Calculated properties

Within transition-state theory on r2SCAN+rVV10, the reaction O-H* + Hf(MeCp)2Me(OMe) → O-Hf(MeCp)2Me* + MeOH (Hf(MeCp)2Me(OMe) = methoxo(methyl)bis(methylcyclopentadienyl)hafnium) at a full inhibitor layer of trimethoxy(propyl)silane (bound by Si(nPr)(OMe)3 + H* → SiC5H13O2* + CH4O; 2.8 per nm²) on a-SiO2 slab with 4.1 surface OH per nm² (1.45 nm² cell, gas at 10 Pa) (remark: not checked against measurements; from a constrained structure, not a true saddle; one patch of a glass that a learned potential made; the slab has a lower form; with estimated vibrations) is found to have a log10 of the prefactor of the reaction from the adsorbed state in s⁻¹ (250 °C) of 10.1 and a log10 of the rate constant of the reaction from the adsorbed state in s⁻¹ (250 °C) of -30.0.